Calculated properties

We ran r²SCAN+rVV10 on the reaction O-Zr(NEtMe)3* + H → O-Zr(NEtMe)2(NMeCHMe)* + H2 (hydrogen abstraction by a radical; following O-H* + Zr(NEtMe)4 → O-Zr(NEtMe)3* + HNEtMe; the grafted Zr is bonded to one O and one OH of the surface) on hydroxylated α-cristobalite SiO2(101) (single silanols, 4.9 OH/nm²) (lateral cell size 1.63 nm²) and found that its energy of the slab's highest occupied state with respect to vacuum prior to reaction is -4.76 eV, its slab LUMO energy relative to vacuum before the reaction step is -1.18 eV, its highest occupied level of the slab relative to the vacuum level after the reaction and removal of any gaseous product is -3.12 eV and its E_LUMO of the reacted slab vs. vacuum (any gas-phase product removed) is -1.59 eV.
When the etch step (*Si)SiBr3 + HBr(g) → *SiH + SiBr4(g) (HBr breaking the last Si-Si back bond; once the site has reacted with 2 HBr) on Si(111), with one H on each top Si atom (1.15 nm² cell) is calculated with r²SCAN+rVV10 (remark: its k-points omit Γ, so the gap may be too wide), the energy of the highest occupied state of the initial slab, referenced to vacuum is -5.42 eV and the lowest unoccupied level of the slab relative to the vacuum level before reaction is -3.93 eV.